Crystal & Symmetry & Theory & Remark & Highest-frequency Γ mode without LO–TO splitting [cm-1] \\
\hline
ordered CaHg$_3$S$_{2.5}$Se$_{1.5}$ & P3m1 & PET-OMat-S+D3(BJ) (machine-learned potential) & without LO-TO splitting & 309 \\
PbHfSe3 & Amm2 & PET-MAD-S 1.6 (machine-learned potential) & without LO-TO splitting & 214 \\